Relaxed structures from a DFT study of Ru(EtCp)2 adsorbed on Al-terminated RuAl(100) precovered with 2.5 CH3 per nm²

They can include metastable forms and reference structures, such as a clean host or a free molecule. Learned potentials proposed many of the starting structures, and made any amorphous part.

A slab (Al72C18H30Ru55), relaxed in rev-vdW-DF2 with the first 72 atoms held:
175
Lattice="12.6974 0 0 0 12.6974 0 0 0 30" pbc="T T F"
Al 0 0 6
Al 4.233 0 6
Al 8.465 0 6
Al 2.116 2.116 6
Al 6.349 2.116 6
Al 10.581 2.116 6
Al 0 4.233 6
Al 4.233 4.233 6
Al 8.465 4.233 6
Al 2.116 6.349 6
Al 6.349 6.349 6
Al 10.581 6.349 6
Al 0 8.465 6
Al 4.233 8.465 6
Al 8.465 8.465 6
Al 2.116 10.581 6
Al 6.349 10.581 6
Al 10.581 10.581 6
Ru 2.116 0 7.496
Ru 6.349 0 7.496
Ru 10.581 0 7.496
Ru 0 2.116 7.496
Ru 4.233 2.116 7.496
Ru 8.465 2.116 7.496
Ru 2.116 4.233 7.496
Ru 6.349 4.233 7.496
Ru 10.581 4.233 7.496
Ru 0 6.349 7.496
Ru 4.233 6.349 7.496
Ru 8.465 6.349 7.496
Ru 2.116 8.465 7.496
Ru 6.349 8.465 7.496
Ru 10.581 8.465 7.496
Ru 0 10.581 7.496
Ru 4.233 10.581 7.496
Ru 8.465 10.581 7.496
Al 0 0 8.993
Al 4.233 0 8.993
Al 8.465 0 8.993
Al 2.116 2.116 8.993
Al 6.349 2.116 8.993
Al 10.581 2.116 8.993
Al 0 4.233 8.993
Al 4.233 4.233 8.993
Al 8.465 4.233 8.993
Al 2.116 6.349 8.993
Al 6.349 6.349 8.993
Al 10.581 6.349 8.993
Al 0 8.465 8.993
Al 4.233 8.465 8.993
Al 8.465 8.465 8.993
Al 2.116 10.581 8.993
Al 6.349 10.581 8.993
Al 10.581 10.581 8.993
Ru 2.116 0 10.489
Ru 6.349 0 10.489
Ru 10.581 0 10.489
Ru 0 2.116 10.489
Ru 4.233 2.116 10.489
Ru 8.465 2.116 10.489
Ru 2.116 4.233 10.489
Ru 6.349 4.233 10.489
Ru 10.581 4.233 10.489
Ru 0 6.349 10.489
Ru 4.233 6.349 10.489
Ru 8.465 6.349 10.489
Ru 2.116 8.465 10.489
Ru 6.349 8.465 10.489
Ru 10.581 8.465 10.489
Ru 0 10.581 10.489
Ru 4.233 10.581 10.489
Ru 8.465 10.581 10.489
Al 6.346 10.572 11.947
Al 4.219 0.001 11.963
Al 8.481 0.008 11.958
Al 2.118 2.115 11.955
Al 6.348 2.127 11.955
Al 10.58 2.114 11.958
Al 4.244 4.242 11.991
Al 8.454 4.234 11.981
Al 12.696 4.225 11.966
Al 2.121 6.349 11.955
Al 6.346 6.34 11.965
Al 10.58 6.347 11.952
Al 0.007 8.475 11.962
Al 4.233 8.458 11.979
Al 8.458 8.458 11.961
Al 2.115 10.581 11.957
Al 10.584 10.584 11.956
Al 12.695 12.696 11.974
Ru -0.001 2.087 13.522
Ru 4.237 2.146 13.525
Ru 8.461 2.148 13.522
Ru 2.143 4.234 13.521
Ru 10.555 4.234 13.531
Ru 4.233 6.349 13.534
Ru 8.467 6.319 13.521
Ru 12.696 6.351 13.515
Ru 2.147 8.466 13.524
Ru 6.319 8.468 13.526
Ru 10.582 8.466 13.525
Ru 4.232 10.554 13.531
Ru 8.465 10.582 13.52
Ru 12.696 10.612 13.535
Ru 2.09 12.696 13.529
Ru 6.351 12.696 13.476
Ru 10.607 12.695 13.542
Ru 6.348 4.219 13.554
Al 4.231 0.002 14.739
Al 0.002 4.209 14.743
Al 8.439 8.44 14.748
Al 8.466 0.027 14.752
Al 2.122 2.121 14.752
Al 6.348 2.09 14.784
Al 10.575 2.12 14.758
Al 2.121 6.348 14.754
Al 6.346 6.343 14.753
Al 10.579 6.346 14.763
Al 0.027 8.488 14.753
Al 2.12 10.582 14.764
Al 6.342 10.599 14.755
Al 10.579 10.583 14.774
Al 0.003 0.01 15.09
Al 8.443 4.231 15.083
Al 4.249 4.254 15.081
Al 4.234 8.445 15.083
C 0.03 0.052 17.104
C 4.151 4.293 17.099
C 8.524 4.31 17.099
C 4.234 8.455 17.099
H 7.891 10.163 17.301
H 6.389 2.563 17.365
H 3.374 5.002 17.435
H 9.263 5.065 17.422
H 0.946 0.537 17.487
H 11.873 0.616 17.52
H 4.147 1.026 17.505
C 6.359 1.479 17.488
H 3.888 3.313 17.537
H 3.967 7.469 17.515
H 5.228 8.711 17.508
H 3.512 9.184 17.511
H 12.693 11.737 17.546
C 5.171 0.669 17.606
H 8.829 3.355 17.563
H 5.095 4.616 17.574
H 7.561 4.6 17.559
C 7.497 0.622 17.722
H 8.536 0.946 17.732
H 9.842 11.597 17.927
C 5.582 12.023 17.909
C 7.021 11.985 17.988
H 4.921 11.169 18.053
C 7.849 10.756 18.239
C 9.276 11.045 18.696
H 9.819 10.11 18.894
H 7.327 10.121 18.972
H 2.855 0.472 19.492
Ru 6.228 0.677 19.502
H 9.284 11.651 19.615
H 3.542 2.819 20.218
H 1.54 1.344 20.313
C 2.54 0.91 20.451
H 6.15 3.336 20.713
C 3.535 1.971 20.922
C 6.129 2.28 20.979
C 4.942 1.476 21.086
H 2.448 0.089 21.178
C 7.269 1.46 21.256
H 8.307 1.785 21.252
C 5.368 0.147 21.435
C 6.798 0.136 21.539
H 4.717 11.988 21.591
H 7.413 11.974 21.797
H 3.196 2.382 21.891

A slab (Al72C18H30Ru55), relaxed in rev-vdW-DF2 with the first 72 atoms held:
175
Lattice="12.6974 0 0 0 12.6974 0 0 0 30" pbc="T T F"
Al 0 0 6
Al 4.233 0 6
Al 8.465 0 6
Al 2.116 2.116 6
Al 6.349 2.116 6
Al 10.581 2.116 6
Al 0 4.233 6
Al 4.233 4.233 6
Al 8.465 4.233 6
Al 2.116 6.349 6
Al 6.349 6.349 6
Al 10.581 6.349 6
Al 0 8.465 6
Al 4.233 8.465 6
Al 8.465 8.465 6
Al 2.116 10.581 6
Al 6.349 10.581 6
Al 10.581 10.581 6
Ru 2.116 0 7.496
Ru 6.349 0 7.496
Ru 10.581 0 7.496
Ru 0 2.116 7.496
Ru 4.233 2.116 7.496
Ru 8.465 2.116 7.496
Ru 2.116 4.233 7.496
Ru 6.349 4.233 7.496
Ru 10.581 4.233 7.496
Ru 0 6.349 7.496
Ru 4.233 6.349 7.496
Ru 8.465 6.349 7.496
Ru 2.116 8.465 7.496
Ru 6.349 8.465 7.496
Ru 10.581 8.465 7.496
Ru 0 10.581 7.496
Ru 4.233 10.581 7.496
Ru 8.465 10.581 7.496
Al 0 0 8.993
Al 4.233 0 8.993
Al 8.465 0 8.993
Al 2.116 2.116 8.993
Al 6.349 2.116 8.993
Al 10.581 2.116 8.993
Al 0 4.233 8.993
Al 4.233 4.233 8.993
Al 8.465 4.233 8.993
Al 2.116 6.349 8.993
Al 6.349 6.349 8.993
Al 10.581 6.349 8.993
Al 0 8.465 8.993
Al 4.233 8.465 8.993
Al 8.465 8.465 8.993
Al 2.116 10.581 8.993
Al 6.349 10.581 8.993
Al 10.581 10.581 8.993
Ru 2.116 0 10.489
Ru 6.349 0 10.489
Ru 10.581 0 10.489
Ru 0 2.116 10.489
Ru 4.233 2.116 10.489
Ru 8.465 2.116 10.489
Ru 2.116 4.233 10.489
Ru 6.349 4.233 10.489
Ru 10.581 4.233 10.489
Ru 0 6.349 10.489
Ru 4.233 6.349 10.489
Ru 8.465 6.349 10.489
Ru 2.116 8.465 10.489
Ru 6.349 8.465 10.489
Ru 10.581 8.465 10.489
Ru 0 10.581 10.489
Ru 4.233 10.581 10.489
Ru 8.465 10.581 10.489
Al 6.346 10.572 11.947
Al 4.218 0.001 11.963
Al 8.481 0.008 11.958
Al 2.118 2.115 11.955
Al 6.348 2.127 11.955
Al 10.58 2.114 11.958
Al -0.001 4.225 11.966
Al 4.244 4.242 11.991
Al 8.454 4.233 11.98
Al 2.121 6.349 11.955
Al 6.346 6.341 11.965
Al 10.58 6.347 11.952
Al 0.007 8.475 11.962
Al 4.233 8.458 11.979
Al 8.458 8.458 11.961
Al 2.115 10.582 11.957
Al 10.584 10.584 11.956
Al 12.695 12.696 11.974
Ru -0.001 2.087 13.522
Ru 4.237 2.146 13.525
Ru 8.461 2.148 13.522
Ru 2.143 4.234 13.521
Ru 10.555 4.234 13.531
Ru 4.233 6.349 13.534
Ru 8.467 6.319 13.521
Ru 12.696 6.351 13.515
Ru 2.147 8.466 13.524
Ru 6.318 8.468 13.526
Ru 10.582 8.466 13.525
Ru 4.232 10.554 13.531
Ru 8.465 10.582 13.52
Ru 12.696 10.612 13.535
Ru 2.09 12.696 13.529
Ru 6.351 12.696 13.476
Ru 10.606 12.695 13.542
Ru 6.348 4.219 13.554
Al 4.231 0.002 14.739
Al 0.002 4.209 14.743
Al 8.439 8.44 14.748
Al 8.466 0.026 14.752
Al 2.122 2.121 14.753
Al 6.348 2.09 14.783
Al 10.575 2.12 14.758
Al 2.121 6.348 14.754
Al 6.346 6.343 14.754
Al 10.579 6.346 14.763
Al 0.027 8.488 14.753
Al 2.119 10.582 14.764
Al 6.342 10.599 14.755
Al 10.579 10.583 14.774
Al 0.003 0.009 15.09
Al 8.444 4.231 15.083
Al 4.25 4.254 15.081
Al 4.234 8.445 15.084
C 0.025 0.048 17.105
C 4.154 4.288 17.099
C 8.526 4.31 17.099
C 4.232 8.456 17.099
H 7.882 10.144 17.301
H 6.42 2.553 17.367
H 3.395 5.015 17.439
H 9.265 5.065 17.422
H 0.944 0.523 17.493
H 11.871 0.619 17.519
H 4.165 1.036 17.505
C 6.38 1.47 17.491
H 3.866 3.313 17.532
H 3.963 7.47 17.516
H 5.226 8.711 17.509
H 3.511 9.186 17.51
H 12.676 11.733 17.543
C 5.185 0.67 17.608
H 8.832 3.355 17.562
H 5.106 4.585 17.575
H 7.564 4.599 17.561
C 7.51 0.602 17.725
H 8.552 0.917 17.737
H 9.841 11.557 17.948
C 5.583 12.02 17.91
C 7.022 11.969 17.991
H 4.915 11.172 18.053
C 7.838 10.733 18.241
C 9.265 11.007 18.71
H 9.798 10.066 18.908
H 7.306 10.098 18.968
H 2.854 0.605 19.487
Ru 6.24 0.667 19.505
H 9.271 11.608 19.631
H 3.65 2.925 20.201
H 1.579 1.555 20.286
C 2.553 1.069 20.438
H 6.274 3.323 20.726
C 3.598 2.08 20.909
C 6.202 2.269 20.987
C 4.979 1.519 21.081
H 2.41 0.262 21.171
C 7.302 1.396 21.271
H 8.353 1.673 21.276
C 5.341 0.17 21.428
C 6.769 0.093 21.544
H 4.65 12.041 21.576
H 7.342 11.904 21.803
H 3.276 2.512 21.875

A slab (Al72C18H30Ru55), relaxed in rev-vdW-DF2 with the first 72 atoms held:
175
Lattice="12.6974 0 0 0 12.6974 0 0 0 30" pbc="T T F"
Al 0 0 6
Al 4.233 0 6
Al 8.465 0 6
Al 2.116 2.116 6
Al 6.349 2.116 6
Al 10.581 2.116 6
Al 0 4.233 6
Al 4.233 4.233 6
Al 8.465 4.233 6
Al 2.116 6.349 6
Al 6.349 6.349 6
Al 10.581 6.349 6
Al 0 8.465 6
Al 4.233 8.465 6
Al 8.465 8.465 6
Al 2.116 10.581 6
Al 6.349 10.581 6
Al 10.581 10.581 6
Ru 2.116 0 7.496
Ru 6.349 0 7.496
Ru 10.581 0 7.496
Ru 0 2.116 7.496
Ru 4.233 2.116 7.496
Ru 8.465 2.116 7.496
Ru 2.116 4.233 7.496
Ru 6.349 4.233 7.496
Ru 10.581 4.233 7.496
Ru 0 6.349 7.496
Ru 4.233 6.349 7.496
Ru 8.465 6.349 7.496
Ru 2.116 8.465 7.496
Ru 6.349 8.465 7.496
Ru 10.581 8.465 7.496
Ru 0 10.581 7.496
Ru 4.233 10.581 7.496
Ru 8.465 10.581 7.496
Al 0 0 8.993
Al 4.233 0 8.993
Al 8.465 0 8.993
Al 2.116 2.116 8.993
Al 6.349 2.116 8.993
Al 10.581 2.116 8.993
Al 0 4.233 8.993
Al 4.233 4.233 8.993
Al 8.465 4.233 8.993
Al 2.116 6.349 8.993
Al 6.349 6.349 8.993
Al 10.581 6.349 8.993
Al 0 8.465 8.993
Al 4.233 8.465 8.993
Al 8.465 8.465 8.993
Al 2.116 10.581 8.993
Al 6.349 10.581 8.993
Al 10.581 10.581 8.993
Ru 2.116 0 10.489
Ru 6.349 0 10.489
Ru 10.581 0 10.489
Ru 0 2.116 10.489
Ru 4.233 2.116 10.489
Ru 8.465 2.116 10.489
Ru 2.116 4.233 10.489
Ru 6.349 4.233 10.489
Ru 10.581 4.233 10.489
Ru 0 6.349 10.489
Ru 4.233 6.349 10.489
Ru 8.465 6.349 10.489
Ru 2.116 8.465 10.489
Ru 6.349 8.465 10.489
Ru 10.581 8.465 10.489
Ru 0 10.581 10.489
Ru 4.233 10.581 10.489
Ru 8.465 10.581 10.489
Al 6.345 10.572 11.947
Al 4.223 0.003 11.962
Al 8.48 0.002 11.951
Al 2.117 2.115 11.955
Al 6.345 2.125 11.953
Al 10.585 2.113 11.955
Al 0.005 4.232 11.966
Al 4.24 4.241 11.981
Al 8.453 4.232 11.955
Al 6.343 6.345 11.963
Al 2.119 6.352 11.958
Al 10.585 6.352 11.952
Al 0.004 8.474 11.99
Al 4.228 8.455 11.989
Al 8.464 8.464 11.96
Al 2.112 10.579 11.958
Al 10.588 10.581 11.958
Al 12.693 12.691 11.984
Ru 2.088 0 13.517
Ru 6.354 0.001 13.489
Ru 10.606 0.001 13.543
Ru 4.24 2.145 13.537
Ru 8.463 2.115 13.508
Ru 12.694 2.09 13.539
Ru 2.147 4.233 13.506
Ru 10.58 4.234 13.521
Ru 8.465 6.346 13.503
Ru 4.235 6.35 13.538
Ru 12.694 6.377 13.528
Ru 2.115 8.465 13.523
Ru 6.322 8.466 13.544
Ru 10.608 8.465 13.541
Ru 4.234 10.554 13.52
Ru 8.464 10.585 13.499
Ru 12.695 10.581 13.537
Ru 6.318 4.222 13.555
Al 0.029 4.235 14.743
Al 2.116 6.352 14.747
Al 8.466 8.467 14.747
Al 2.116 10.579 14.749
Al 4.224 12.694 14.733
Al 8.47 0 14.765
Al 2.12 2.118 14.751
Al 6.351 2.089 14.79
Al 10.576 2.117 14.769
Al 8.445 4.229 14.759
Al 6.344 6.348 14.769
Al 10.581 6.352 14.767
Al 6.343 10.597 14.754
Al 10.581 10.58 14.765
Al 4.22 4.252 15.088
Al 0.025 8.488 15.083
Al 4.203 8.451 15.08
Al 0.006 12.676 15.086
C 0.051 0.028 17.1
C 4.112 4.263 17.105
C 0.007 8.456 17.094
C 4.201 8.507 17.095
H 7.852 10.096 17.261
H 11.805 0.415 17.526
H 0.859 0.686 17.469
H 4.394 1.233 17.523
H 6.745 2.59 17.468
H 3.523 3.413 17.496
H 3.614 5.18 17.468
H 3.851 7.561 17.543
H 12.159 7.576 17.48
H 1.024 8.415 17.521
H 5.215 8.691 17.495
H 3.544 9.304 17.488
H 12.214 9.35 17.518
H 0.221 11.728 17.545
C 5.382 0.792 17.639
C 6.63 1.511 17.576
H 5.1 4.228 17.598
C 7.696 0.563 17.793
H 8.757 0.805 17.835
C 5.685 12.107 17.89
H 4.96 11.299 17.99
H 9.9 11.357 17.952
C 7.115 11.956 17.998
C 7.845 10.661 18.217
C 9.286 10.823 18.695
H 9.755 9.843 18.863
H 7.267 10.044 18.923
H 3.006 0.664 19.402
Ru 6.383 0.634 19.553
H 9.329 11.394 19.635
H 1.723 1.583 20.223
H 3.822 2.913 20.289
C 2.683 1.07 20.372
C 3.728 2.029 20.942
H 6.432 3.223 20.926
H 2.501 0.219 21.045
C 5.092 1.43 21.131
C 6.333 2.156 21.119
C 5.414 0.057 21.417
C 7.404 1.245 21.39
H 8.46 1.497 21.45
H 4.701 11.937 21.494
C 6.835 12.64 21.575
H 7.38 11.728 21.803
H 3.377 2.409 21.92

A slab (Al72C18H30Ru55), relaxed in rev-vdW-DF2 with the first 72 atoms held:
175
Lattice="12.6974 0 0 0 12.6974 0 0 0 30" pbc="T T F"
Al 0 0 6
Al 4.233 0 6
Al 8.465 0 6
Al 2.116 2.116 6
Al 6.349 2.116 6
Al 10.581 2.116 6
Al 0 4.233 6
Al 4.233 4.233 6
Al 8.465 4.233 6
Al 2.116 6.349 6
Al 6.349 6.349 6
Al 10.581 6.349 6
Al 0 8.465 6
Al 4.233 8.465 6
Al 8.465 8.465 6
Al 2.116 10.581 6
Al 6.349 10.581 6
Al 10.581 10.581 6
Ru 2.116 0 7.496
Ru 6.349 0 7.496
Ru 10.581 0 7.496
Ru 0 2.116 7.496
Ru 4.233 2.116 7.496
Ru 8.465 2.116 7.496
Ru 2.116 4.233 7.496
Ru 6.349 4.233 7.496
Ru 10.581 4.233 7.496
Ru 0 6.349 7.496
Ru 4.233 6.349 7.496
Ru 8.465 6.349 7.496
Ru 2.116 8.465 7.496
Ru 6.349 8.465 7.496
Ru 10.581 8.465 7.496
Ru 0 10.581 7.496
Ru 4.233 10.581 7.496
Ru 8.465 10.581 7.496
Al 0 0 8.993
Al 4.233 0 8.993
Al 8.465 0 8.993
Al 2.116 2.116 8.993
Al 6.349 2.116 8.993
Al 10.581 2.116 8.993
Al 0 4.233 8.993
Al 4.233 4.233 8.993
Al 8.465 4.233 8.993
Al 2.116 6.349 8.993
Al 6.349 6.349 8.993
Al 10.581 6.349 8.993
Al 0 8.465 8.993
Al 4.233 8.465 8.993
Al 8.465 8.465 8.993
Al 2.116 10.581 8.993
Al 6.349 10.581 8.993
Al 10.581 10.581 8.993
Ru 2.116 0 10.489
Ru 6.349 0 10.489
Ru 10.581 0 10.489
Ru 0 2.116 10.489
Ru 4.233 2.116 10.489
Ru 8.465 2.116 10.489
Ru 2.116 4.233 10.489
Ru 6.349 4.233 10.489
Ru 10.581 4.233 10.489
Ru 0 6.349 10.489
Ru 4.233 6.349 10.489
Ru 8.465 6.349 10.489
Ru 2.116 8.465 10.489
Ru 6.349 8.465 10.489
Ru 10.581 8.465 10.489
Ru 0 10.581 10.489
Ru 4.233 10.581 10.489
Ru 8.465 10.581 10.489
Al 6.349 10.574 11.946
Al 4.221 0.009 11.959
Al 8.478 0.006 11.957
Al 2.116 2.115 11.956
Al 6.347 2.126 11.954
Al 10.583 2.116 11.955
Al 4.243 4.232 11.98
Al 8.454 4.233 11.98
Al 12.696 4.233 11.973
Al 2.115 6.348 11.954
Al 6.35 6.345 11.961
Al 10.581 6.348 11.956
Al 4.228 8.456 11.961
Al 8.47 8.457 11.963
Al 12.696 8.475 11.979
Al 2.109 10.583 11.957
Al 10.585 10.581 11.959
Al 0.002 12.689 11.984
Ru 0 2.088 13.527
Ru 4.234 2.143 13.525
Ru 8.463 2.145 13.518
Ru 2.143 4.234 13.522
Ru 10.552 4.234 13.527
Ru 4.233 6.319 13.521
Ru 8.464 6.316 13.525
Ru 12.695 6.378 13.527
Ru 2.085 8.464 13.519
Ru 6.348 8.471 13.534
Ru 10.611 8.464 13.524
Ru 0 10.583 13.544
Ru 4.233 10.582 13.511
Ru 8.46 10.582 13.522
Ru 2.096 12.696 13.532
Ru 6.349 12.693 13.49
Ru 10.61 12.696 13.53
Ru 6.346 4.23 13.552
Al 8.473 0.026 14.748
Al 0 4.232 14.737
Al 4.204 8.445 14.748
Al 8.491 8.439 14.75
Al 4.233 0.019 14.765
Al 2.118 2.119 14.756
Al 6.348 2.102 14.755
Al 10.579 2.117 14.756
Al 2.114 6.348 14.756
Al 6.347 6.345 14.766
Al 10.58 6.348 14.765
Al 2.117 10.579 14.758
Al 6.34 10.601 14.774
Al 10.583 10.581 14.76
Al 4.247 4.228 15.082
Al 8.441 4.22 15.085
Al 0.001 8.493 15.084
Al 0.006 12.68 15.086
C 0.019 0.036 17.101
C 8.478 4.175 17.099
C 4.153 4.29 17.097
C 0.004 8.489 17.098
H 8.257 10.207 17.236
H 3.635 5.206 17.434
H 3.658 12.58 17.407
H 0.978 0.421 17.495
H 11.923 0.692 17.503
H 3.593 3.439 17.526
H 9.371 3.648 17.481
H 7.595 3.66 17.519
H 8.493 5.187 17.54
H 0.091 7.468 17.511
H 11.773 8.924 17.51
H 0.844 9.077 17.511
H 12.566 11.733 17.544
C 4.739 12.506 17.54
H 5.395 1.968 17.615
H 5.151 4.303 17.573
C 5.657 0.913 17.682
H 5.079 10.279 17.722
C 5.488 11.289 17.741
C 6.96 0.372 17.947
C 6.867 11.632 17.997
H 7.862 0.961 18.102
C 7.985 10.651 18.216
H 9.694 12.013 18.186
H 7.609 9.816 18.831
C 9.241 11.252 18.842
H 10.001 10.475 19.01
H 2.626 10.946 19.06
Ru 5.57 12.501 19.548
H 1.028 10.991 19.837
H 9.014 11.728 19.808
C 2.109 11.016 20.029
H 2.163 0.479 20.185
H 2.367 10.12 20.613
C 2.5 12.299 20.763
H 4.262 1.974 21.005
C 3.968 12.441 21.042
C 4.689 0.984 21.153
H 4.688 10.322 21.301
C 4.908 11.386 21.308
C 6.054 0.696 21.481
H 6.844 1.427 21.631
C 6.19 11.969 21.575
H 1.958 12.344 21.726
H 7.101 11.427 21.817

A slab (Al72C18H30Ru55), relaxed in rev-vdW-DF2 with the first 72 atoms held:
175
Lattice="12.6974 0 0 0 12.6974 0 0 0 30" pbc="T T F"
Al 0 0 6
Al 4.233 0 6
Al 8.465 0 6
Al 2.116 2.116 6
Al 6.349 2.116 6
Al 10.581 2.116 6
Al 0 4.233 6
Al 4.233 4.233 6
Al 8.465 4.233 6
Al 2.116 6.349 6
Al 6.349 6.349 6
Al 10.581 6.349 6
Al 0 8.465 6
Al 4.233 8.465 6
Al 8.465 8.465 6
Al 2.116 10.581 6
Al 6.349 10.581 6
Al 10.581 10.581 6
Ru 2.116 0 7.496
Ru 6.349 0 7.496
Ru 10.581 0 7.496
Ru 0 2.116 7.496
Ru 4.233 2.116 7.496
Ru 8.465 2.116 7.496
Ru 2.116 4.233 7.496
Ru 6.349 4.233 7.496
Ru 10.581 4.233 7.496
Ru 0 6.349 7.496
Ru 4.233 6.349 7.496
Ru 8.465 6.349 7.496
Ru 2.116 8.465 7.496
Ru 6.349 8.465 7.496
Ru 10.581 8.465 7.496
Ru 0 10.581 7.496
Ru 4.233 10.581 7.496
Ru 8.465 10.581 7.496
Al 0 0 8.993
Al 4.233 0 8.993
Al 8.465 0 8.993
Al 2.116 2.116 8.993
Al 6.349 2.116 8.993
Al 10.581 2.116 8.993
Al 0 4.233 8.993
Al 4.233 4.233 8.993
Al 8.465 4.233 8.993
Al 2.116 6.349 8.993
Al 6.349 6.349 8.993
Al 10.581 6.349 8.993
Al 0 8.465 8.993
Al 4.233 8.465 8.993
Al 8.465 8.465 8.993
Al 2.116 10.581 8.993
Al 6.349 10.581 8.993
Al 10.581 10.581 8.993
Ru 2.116 0 10.489
Ru 6.349 0 10.489
Ru 10.581 0 10.489
Ru 0 2.116 10.489
Ru 4.233 2.116 10.489
Ru 8.465 2.116 10.489
Ru 2.116 4.233 10.489
Ru 6.349 4.233 10.489
Ru 10.581 4.233 10.489
Ru 0 6.349 10.489
Ru 4.233 6.349 10.489
Ru 8.465 6.349 10.489
Ru 2.116 8.465 10.489
Ru 6.349 8.465 10.489
Ru 10.581 8.465 10.489
Ru 0 10.581 10.489
Ru 4.233 10.581 10.489
Ru 8.465 10.581 10.489
Al 2.111 2.118 11.967
Al 6.354 2.118 11.952
Al 10.579 2.112 11.978
Al -0.001 4.234 11.957
Al 4.229 4.233 11.953
Al 8.471 4.234 11.954
Al 6.344 6.347 11.953
Al 10.588 6.346 11.973
Al 2.118 6.354 11.98
Al 0 8.464 11.959
Al 4.228 8.467 11.955
Al 8.47 8.466 11.953
Al 2.112 10.576 11.988
Al 6.348 10.581 11.96
Al 10.584 10.586 11.987
Al 0.001 12.695 11.956
Al 4.228 12.695 11.953
Al 8.469 12.694 11.954
Ru 6.346 0.001 13.504
Ru 4.236 2.116 13.526
Ru 8.49 2.117 13.52
Ru 12.664 2.115 13.515
Ru 6.35 4.233 13.513
Ru 10.581 4.206 13.543
Ru 2.122 4.261 13.536
Ru 0.03 6.346 13.524
Ru 4.208 6.349 13.526
Ru 8.465 6.348 13.529
Ru 2.119 8.468 13.525
Ru 6.35 8.463 13.502
Ru 10.578 8.491 13.528
Ru 4.206 10.582 13.539
Ru 8.491 10.578 13.538
Ru 12.696 10.58 13.518
Ru 2.12 12.67 13.528
Ru 10.579 12.694 13.525
Al 2.089 2.115 14.741
Al 0 8.467 14.748
Al 12.693 12.692 14.745
Al 6.375 2.115 14.758
Al 0.009 4.226 14.757
Al 4.233 4.235 14.767
Al 8.469 4.228 14.77
Al 6.327 6.351 14.76
Al 10.601 6.36 14.766
Al 4.229 8.465 14.758
Al 8.467 8.466 14.773
Al 6.349 10.58 14.75
Al 4.23 12.694 14.771
Al 8.469 12.695 14.751
Al 10.574 2.083 15.079
Al 2.12 6.378 15.079
Al 2.083 10.56 15.076
Al 10.607 10.604 15.08
H 11.184 5.375 16.879
C 10.442 1.975 17.086
C 2.255 6.427 17.085
C 2.059 10.59 17.087
C 10.584 10.595 17.089
H 9.436 1.615 17.373
H 3.092 5.795 17.436
H 2.46 7.45 17.449
H 11.164 1.261 17.522
H 1.624 9.668 17.511
H 10.141 9.662 17.482
H 3.075 10.686 17.512
H 11.597 10.677 17.521
H 1.466 11.434 17.483
H 9.993 11.435 17.496
H 10.588 2.943 17.596
H 1.347 6.078 17.604
H 0.162 2.929 17.676
C 10.827 5.969 17.725
H 2.143 1.411 17.849
H 1.641 3.867 17.943
H 12.386 7.588 17.926
C 11.494 7.1 18.313
C 0.948 3.154 18.416
H 8.994 4.823 18.377
C 9.698 5.635 18.549
C 1.694 1.855 18.754
H 1.013 1.107 19.188
H 2.502 2.037 19.478
C 10.777 7.478 19.499
H 0.209 9.374 19.462
C 0.335 3.796 19.626
C 9.673 6.567 19.637
Ru 11.538 5.414 19.698
H 11.228 2.515 20.037
H 10.473 9.513 20.027
H 1.754 5.479 20.074
C 11.863 3.347 20.334
C 0.869 4.912 20.358
H 8.938 6.59 20.439
C 11.065 8.652 20.389
C 12.539 9.051 20.446
H 0.463 8.206 20.778
H 12.689 9.889 21.142
H 10.693 8.423 21.402
C 11.683 4.178 21.488
C 0.041 5.149 21.503
H 10.891 4.083 22.226
H 0.191 5.92 22.255
